## ordered CuI0.5Cl0.5 (P-4m2, tetragonal)
DFT-PBEsol results
remark: doubtful: the cell and its end members may not have kept one structure
energy of mixing from CuI and CuCl in the F-43m structure: 26.22 meV/atom